Computed values

Eu4ClF7 (space group P-43m) by PBE -> magnetization M 2.3 Bohr magnetons per atom
tetragonal IrPdGe (space group P4/nmm) by SevenNet-l3i5 (machine-learned potential) (remark: without LO-TO splitting) -> top zone-centre optical mode 248 cm-1